| crystal | space group | case | method | remark | result |
|---|---|---|---|---|---|
| monoclinic MgGeSe<sub>3</sub> | Pm | bands: hse06, direction: fastest, kelvin: 300, field: 100, length: 50 | ensemble Monte Carlo (on r²SCAN's valleys corrected by HSE06) | with couplings borrowed from higher states | maximum drift velocity of electrons 1.14 10⁷ cm/s; field at which electrons reach 90% of their maximum velocity 63 kV/cm; fall of the electrons' velocity between the field of its maximum and twice that field 14 %; drift velocity of electrons at 100 kV/cm 1.14 10⁷ cm/s; mean energy of electrons at 100 kV/cm 0.175 eV; mean velocity of electrons over their first 50 nm at 100 kV/cm 1.28 10⁷ cm/s |
| chalcopyrite BeSiAs<sub>2</sub> | I-42d | bands: hse06, direction: fastest, kelvin: 300, field: 100, length: 50, screening: 0.0192 | ensemble Monte Carlo (on r²SCAN's valleys corrected by HSE06, with an input set by hand) | with an input chosen by hand | maximum drift velocity of electrons 1.22 10⁷ cm/s; field at which electrons reach 90% of their maximum velocity 62 kV/cm; fall of the electrons' velocity between the field of its maximum and twice that field 8 %; drift velocity of electrons at 100 kV/cm 1.21 10⁷ cm/s; mean energy of electrons at 100 kV/cm 0.134 eV; mean velocity of electrons over their first 50 nm at 100 kV/cm 1.26 10⁷ cm/s |
| monoclinic ordered Mg<sub>0.5</sub>Zn<sub>2.5</sub>N<sub>2</sub> | C2 | - | ensemble Monte Carlo (on r²SCAN's valleys corrected by HSE06) | - | maximum drift velocity of electrons 3.27 10⁷ cm/s; field at which electrons reach 90% of their maximum velocity 57 kV/cm; electron mobility along the field by Monte Carlo 1400 cm²/(V s); mean velocity of electrons over their first 50 nm at 300 kV/cm 5.12 10⁷ cm/s |
| LuBiO4 | Cmmm | bands: hse06, direction: fastest, kelvin: 300, field: 300, length: 50 | ensemble Monte Carlo (on r²SCAN's valleys corrected by HSE06) | - | maximum drift velocity of electrons 2.48 10⁷ cm/s; field at which electrons reach 90% of their maximum velocity 140 kV/cm; fall of the electrons' velocity between the field of its maximum and twice that field 17 %; drift velocity of electrons at 300 kV/cm 2.29 10⁷ cm/s; mean energy of electrons at 300 kV/cm 0.550 eV; mean velocity of electrons over their first 50 nm at 300 kV/cm 2.83 10⁷ cm/s |
| CdSiSe2S | C2221 | bands: hse06, direction: fastest, kelvin: 300, field: 100, length: 50 | ensemble Monte Carlo (on r²SCAN's valleys corrected by HSE06) | - | maximum drift velocity of electrons 1.41 10⁷ cm/s; field at which electrons reach 90% of their maximum velocity 57 kV/cm; field at the electrons' peak velocity 76 kV/cm; fall of the electrons' velocity between the field of its maximum and twice that field 34 %; drift velocity of electrons at 100 kV/cm 1.29 10⁷ cm/s; mean energy of electrons at 100 kV/cm 0.328 eV |
| trigonal ordered Mg<sub>0.5</sub>Zn<sub>0.5</sub>O | P3m1 | bands: hse06, direction: fastest, kelvin: 300, field: 300, length: 50, alpha: 0.33 | ensemble Monte Carlo (on r²SCAN's valleys corrected by HSE06, with an input set by hand) | with an input chosen by hand | maximum drift velocity of electrons 2.54 10⁷ cm/s; field at which electrons reach 90% of their maximum velocity 350 kV/cm; drift velocity of electrons at 300 kV/cm 2.09 10⁷ cm/s; mean energy of electrons at 300 kV/cm 0.165 eV; mean velocity of electrons over their first 50 nm at 300 kV/cm 1.97 10⁷ cm/s; electron mobility along the field by Monte Carlo 370 cm²/(V s) |
| orthorhombic MgInAlS<sub>4</sub> | Imma | bands: hse06, direction: fastest, kelvin: 300, field: 100, length: 50 | ensemble Monte Carlo (on r²SCAN's valleys corrected by HSE06) | - | maximum drift velocity of electrons 2.27 10⁷ cm/s; field at which electrons reach 90% of their maximum velocity 68 kV/cm; field at the electrons' peak velocity 99 kV/cm; fall of the electrons' velocity between the field of its maximum and twice that field 21 %; drift velocity of electrons at 100 kV/cm 2.27 10⁷ cm/s; mean energy of electrons at 100 kV/cm 0.308 eV |
| AgHgZnInSeS3 | P1 | bands: hse06, direction: fastest, kelvin: 300, field: 100, length: 50 | ensemble Monte Carlo (on r²SCAN's valleys corrected by HSE06) | - | maximum drift velocity of electrons 1.93 10⁷ cm/s; field at which electrons reach 90% of their maximum velocity 24 kV/cm; field at the electrons' peak velocity 32 kV/cm; fall of the electrons' velocity between the field of its maximum and twice that field 30 %; drift velocity of electrons at 100 kV/cm 0.99 10⁷ cm/s; mean energy of electrons at 100 kV/cm 1.068 eV |
| tetragonal MgHg<sub>2</sub>ZnSe<sub>4</sub> | I-42m | bands: hse06, direction: fastest, kelvin: 300, field: 100, length: 50, screening: 0.189 | ensemble Monte Carlo (on r²SCAN's valleys corrected by HSE06, with an input set by hand) | with an input chosen by hand | maximum drift velocity of electrons 1.79 10⁷ cm/s; field at which electrons reach 90% of their maximum velocity 50 kV/cm; field at the electrons' peak velocity 65 kV/cm; fall of the electrons' velocity between the field of its maximum and twice that field 29 %; drift velocity of electrons at 100 kV/cm 1.50 10⁷ cm/s; mean energy of electrons at 100 kV/cm 0.866 eV |
| monoclinic Hg<sub>2</sub>In<sub>2</sub>Se<sub>5</sub> | C2 | bands: hse06, direction: fastest, kelvin: 300, field: 20, length: 50 | ensemble Monte Carlo (on r²SCAN's valleys corrected by HSE06) | - | maximum drift velocity of electrons 1.59 10⁷ cm/s; field at which electrons reach 90% of their maximum velocity 13 kV/cm; field at the electrons' peak velocity 17 kV/cm; fall of the electrons' velocity between the field of its maximum and twice that field 31 %; drift velocity of electrons at 20 kV/cm 1.55 10⁷ cm/s; mean energy of electrons at 20 kV/cm 0.443 eV |
| rhombohedral Li<sub>2</sub>MgSe<sub>2</sub> | R3m | bands: hse06, direction: fastest, kelvin: 300, field: 100, length: 50, deformation: 0.5 | ensemble Monte Carlo (on r²SCAN's valleys corrected by HSE06, with an input set by hand) | with an input chosen by hand, still rising where the simulation ends | maximum drift velocity of electrons 1.04 10⁷ cm/s |
| Li2GeS3 | Imm2 | bands: hse06, direction: fastest, kelvin: 300, field: 100, length: 50, deformation: 0.5 | ensemble Monte Carlo (on r²SCAN's valleys corrected by HSE06, with an input set by hand) | with an input chosen by hand, with couplings borrowed from higher states, still rising where the simulation ends | maximum drift velocity of electrons 1.65 10⁷ cm/s |
| orthorhombic LiZnInN<sub>2</sub> | I2<sub>1</sub>2<sub>1</sub>2<sub>1</sub> | - | ensemble Monte Carlo (on r²SCAN's valleys corrected by HSE06) | - | maximum drift velocity of electrons 3.37 10⁷ cm/s; field at which electrons reach 90% of their maximum velocity 44 kV/cm; electron mobility along the field by Monte Carlo 2600 cm²/(V s); mean velocity of electrons over their first 50 nm at 300 kV/cm 4.94 10⁷ cm/s |
| tetragonal BiScO<sub>4</sub> | P-42<sub>1</sub>m | bands: hse06, direction: fastest, kelvin: 300, field: 300, length: 50 | ensemble Monte Carlo (on r²SCAN's valleys corrected by HSE06) | - | maximum drift velocity of electrons 1.78 10⁷ cm/s; field at which electrons reach 90% of their maximum velocity 280 kV/cm; fall of the electrons' velocity between the field of its maximum and twice that field 19 %; drift velocity of electrons at 300 kV/cm 1.64 10⁷ cm/s; mean energy of electrons at 300 kV/cm 0.138 eV; mean velocity of electrons over their first 50 nm at 300 kV/cm 1.59 10⁷ cm/s |
| tetragonal ordered In<sub>0.5</sub>Al<sub>0.5</sub>P | P-42c | bands: hse06, direction: fastest, kelvin: 300, field: 100, length: 50 | ensemble Monte Carlo (on r²SCAN's valleys corrected by HSE06) | - | maximum drift velocity of electrons 1.07 10⁷ cm/s; field at which electrons reach 90% of their maximum velocity 39 kV/cm; fall of the electrons' velocity between the field of its maximum and twice that field 8 %; drift velocity of electrons at 100 kV/cm 1.02 10⁷ cm/s; mean energy of electrons at 100 kV/cm 0.204 eV; mean velocity of electrons over their first 50 nm at 100 kV/cm 1.24 10⁷ cm/s |
| rhombohedral LiInSeS | R3m | bands: hse06, direction: fastest, kelvin: 300, field: 100, length: 50 | ensemble Monte Carlo (on r²SCAN's valleys corrected by HSE06) | - | maximum drift velocity of electrons 1.11 10⁷ cm/s; field at which electrons reach 90% of their maximum velocity 190 kV/cm; field at the electrons' peak velocity 270 kV/cm; fall of the electrons' velocity between the field of its maximum and twice that field 24 %; drift velocity of electrons at 100 kV/cm 0.66 10⁷ cm/s; mean energy of electrons at 100 kV/cm 0.056 eV |